DFT results

Q: What does r2SCAN+rVV10 give for CsCd2ScBr8 in C2/m?
A: The ⟨V_Bader⟩(Cs) is 40.1 Å³, the ⟨V_Bader⟩(Cd) is 20.8 Å³, the ⟨V_Bader⟩(Sc) is 10.3 Å³ and the ⟨V_Bader⟩(Br) is 37.7 Å³.

Task: estimate the r2SCAN+rVV10 result for PbSc2Se4 in Pnma.
Answer: NN Sc–Se separation 2.66 Å and NN Pb–Se separation 3.09 Å

Task: estimate the r2SCAN result for orthorhombic Ti5Ga2Te2 in Cmce, No. 64.
Answer: plasma energy ħω_p 1.40 eV, root-mean-square Fermi velocity 1.82 ×10⁵ m/s, ρ·λ 50.8 ×10⁻¹⁶ Ω m², smallest intraband plasma frequency 1.10 eV, largest intraband plasma frequency 1.66 eV and resistivity scaling figure of merit ρλ for the best axis 37.3 ×10⁻¹⁶ Ω m²

Q: What does r2SCAN give for Na2BiScS4 in P2/m?
A: The V_zz at the Bi nucleus is 2.93 ×10²¹ V/m², the electric field gradient asymmetry η at the bismuth nucleus is 0.02, the absolute value of the nuclear quadrupole coupling constant of bismuth is 29.9 MHz, the highest zero-field quadrupole resonance frequency of the Bi nuclei is 4.99 MHz, the V_zz at the Sc nucleus is 0.72 ×10²¹ V/m² and the electric field gradient asymmetry η at the scandium nucleus is 0.38.

Task: estimate the r2SCAN result for cubic MgCoNiSn in F-43m, No. 216 (remark: metallic, and in good metals electrons carry most of the heat).
Answer: B/G ratio 1.66, speed of sound (longitudinal) 5.34 km s⁻¹, shear wave velocity 3.08 km s⁻¹, Debye velocity 3.42 km s⁻¹, Debye temperature 419 K and amorphous limit of the lattice thermal conductivity 1.1 W/m·K

Task: estimate the r2SCAN result for LaNi2Rh3 in P6/mmm.
Answer: abs. cross section per particle volume (small sphere in water, 400–700 nm) 13 μm²/μm³ and abs. cross section per particle volume (small sphere in water, 700–1350 nm) 3.3 μm²/μm³

Task: estimate the r2SCAN result for tetragonal Ca2Zn7Ga in P-4m2, No. 115.
Answer: width of the energy range where the principal components of Re ε differ in sign 0.00 eV and mean imaginary part of the interband dielectric function from 800 to 2500 nm 30

Q: What does r2SCAN shifted to the HSE06 gap give for monoclinic Gd2Si2O7 (gadolinium pyrosilicate) in P2_1/c, No. 14?
A: The direct absorption edge (α = 1 μm⁻¹) is 6.55 eV, the calculated absorption edge offset above E_g is 0.12 eV, the direct absorption edge (α = 10 μm⁻¹) is 7.52 eV, the direct optical absorption coefficient α at λ = 589 nm is 0.00 per μm and the ideal PCE at 0.5 μm absorber thickness (direct transitions only) is 0.0 %.

Q: What does r2SCAN give for La2Co2Al2C in C2/m?
A: The calculated E_gap is 0.00 eV.

Task: estimate the r2SCAN result for orthorhombic Ba2HgF8 in Immm, No. 71.
Answer: ⟨V_Bader⟩(Ba) 22.3 Å³, ⟨V_Bader⟩(Hg) 14.6 Å³ and ⟨V_Bader⟩(F) 13.5 Å³

Task: estimate the r2SCAN result for hexagonal Ce3FeAlS7 in P6_3, No. 173.
Answer: V/N 22.2 Å^3/atom

Q: What does r2SCAN+rVV10 give for Sb2AsP in Pm?
A: The NN Sb–P separation is 2.61 Å and the NN Sb–As separation is 2.72 Å.

Task: estimate the r2SCAN+rVV10 result for rhombohedral TaSeS in R3m, No. 160.
Answer: μ_Ta 0.32 μB and μ_S 0.03 μB

Q: What does r2SCAN give for hexagonal Nb4SnC2As in P-6m2, No. 187?
A: The second-order elastic constant C11 is 286 GPa, the second-order elastic constant C12 is 96.1 GPa, the second-order elastic constant C13 is 161 GPa, the second-order elastic constant C33 is 290 GPa and the second-order elastic constant C44 is 124 GPa.

Q: What does r2SCAN give for CaAu2Ge2 in I4/mmm (remark: metallic, and in good metals electrons carry most of the heat)?
A: The B/G ratio is 4.48, the speed of sound (longitudinal) is 3.42 km s⁻¹, the shear wave velocity is 1.42 km s⁻¹, the Debye velocity is 1.61 km s⁻¹, the Debye temperature is 175 K and the amorphous limit of the lattice thermal conductivity is 0.47 W/m·K.

Task: estimate the r2SCAN result for monoclinic La3Rh2Zn4 in C2/m, No. 12.
Answer: V_zz at the Rh nucleus -11.1 ×10²¹ V/m² and electric field gradient asymmetry η at the rhodium nucleus 0.74

Task: estimate the r2SCAN result for triclinic CsInBr3 in P-1, No. 2.
Answer: r2SCAN band gap without spin-orbit coupling 3.17 eV

Q: What does r2SCAN give for La8IrZn2 in C2/m?
A: The ⟨V_Bader⟩(La) is 29.7 Å³, the ⟨V_Bader⟩(Ir) is 35.7 Å³ and the ⟨V_Bader⟩(Zn) is 31.4 Å³.

Task: estimate the r2SCAN+rVV10 result for monoclinic K6AtCl5 in C2/m, No. 12.
Answer: ⟨V_Bader⟩(K) 21.9 Å³, ⟨V_Bader⟩(At) 60.2 Å³ and ⟨V_Bader⟩(Cl) 40.5 Å³

Q: What does r2SCAN give for La3ScSi2 in Immm?
A: The La 5d partial density of states at the Fermi level per eV per La atom is 0.78, the La 4f partial density of states at the Fermi level per eV per La atom is 0.088, the Sc 3d partial density of states at the Fermi level per eV per Sc atom is 1.04 and the Si 3p partial density of states at the Fermi level per eV per Si atom is 0.18.

Q: What does r2SCAN give for orthorhombic SmPtGe in Pnma, No. 62?
A: The ρλ product along the least favorable axis is 26.9 ×10⁻¹⁶ Ω m².

Q: What does r2SCAN give for monoclinic Bi2Mo3O10(TeO3)2 in C2/c, No. 15?
A: The ∂E_g/∂p is -53.0 meV/GPa, the calculated volume deformation potential of the band gap a_V is 2.66 eV, the calculated logarithmic volume derivative of the minimum direct bandgap is 2.72 eV and the bulk modulus of elasticity is 50.3 GPa.

Task: estimate the r2SCAN result for monoclinic Na4CuAuP2 in C2/m, No. 12.
Answer: convex hull distance ΔE_hull 0.0 meV atom⁻¹, cohesive energy of the solid 2.83 eV per atom, crystallographic density D_x 4.26 g cm⁻³ and SOC-corrected formation energy -0.533 eV per atom

Q: What does r2SCAN give for orthorhombic Sc2ZrZn5 in Amm2, No. 38?
A: The Sc 3d electron count per atom (filled states) is 2.3, the centre of gravity of the occupied Sc 3d states with respect to the Fermi energy is -1.68 eV, the Zr 4d electron count per atom (filled states) is 3.8, the centre of gravity of the occupied Zr 4d states with respect to the Fermi energy is -1.72 eV, the Zn 3d electron count per atom (filled states) is 9.9 and the centre of gravity of the occupied Zn 3d states with respect to the Fermi energy is -7.38 eV.

Q: What does r2SCAN+rVV10 give for monoclinic C13H10Br2N2O in C2/c, No. 15?
A: The average QTAIM charge of C is 0.19 e, the average QTAIM charge of H is 0.16 e, the average QTAIM charge of O is -1.29 e, the average QTAIM charge of N is -1.33 e and the average QTAIM charge of Br is -0.09 e.

Q: What does r2SCAN+rVV10 give for tetragonal Ba8AgBi5 in I-4, No. 82?
A: The Ba 5p electron count per atom (filled states) is 6.0, the centroid of the occupied Ba 5p PDOS (E_VBM = 0) is -13.57 eV, the Ag 4d electron count per atom (filled states) is 10, the centroid of the occupied Ag 4d PDOS (E_VBM = 0) is -4.37 eV, the Bi 6s electron count per atom (filled states) is 1.8 and the centroid of the occupied Bi 6s PDOS (E_VBM = 0) is -9.36 eV.

Task: estimate the r2SCAN result for tetragonal ZrCuGe in P4/nmm, No. 129.
Answer: shear modulus of elasticity 83.6 GPa, elastic modulus 210 GPa, Poisson's ratio σ 0.26, crystallographic density D_x 7.73 g cm⁻³, bulk modulus of elasticity 144 GPa and elastic anisotropy index Aᵁ 0.19

Task: estimate the r2SCAN result for orthorhombic YZr2As3 in Immm, No. 71.
Answer: second-order elastic constant C11 191 GPa, second-order elastic constant C12 32.0 GPa, second-order elastic constant C13 108 GPa, second-order elastic constant C22 262 GPa, second-order elastic constant C23 31.5 GPa and second-order elastic constant C33 193 GPa

Task: estimate the r2SCAN result for orthorhombic Pt3AgB in Imm2, No. 44.
Answer: Pt 5d partial density of states at the Fermi level per eV per Pt atom 0.31, Ag 4d partial density of states at the Fermi level per eV per Ag atom 0.046 and B 2p partial density of states at the Fermi level per eV per B atom 0.17

Task: estimate the r2SCAN shifted to the HSE06 gap result for trigonal Cs3V5O14 in P31m, No. 157.
Answer: refractive index in the long-wavelength limit 2.01, high-frequency dielectric constant 4.03, real part of the complex refractive index at 589 nm 2.10, zero-frequency electronic birefringence Δn(0) 0.095, optical birefringence at 589 nm 0.163 and Abbe value 13

Task: estimate the r2SCAN shifted to the HSE06 gap result for NaNd(SO4)2·H2O in P3121.
Answer: real part of the refractive index at 589 nm with the electric field perpendicular to c 1.60 and n_c(589 nm) 1.64
In the lab, it shows a refractive index of 1.62 (at 589 nm, greatest principal value) and a refractive index of 1.578 (at 589 nm, middle principal value).

Task: estimate the r2SCAN result for monoclinic V2Mo4Ge3C3 in C2/c, No. 15.
Answer: Ge 4p electron count per atom (filled states) 2.7, centre of gravity of the occupied Ge 4p states with respect to the Fermi energy -3.85 eV, C 2p electron count per atom (filled states) 3.2 and centre of gravity of the occupied C 2p states with respect to the Fermi energy -5.32 eV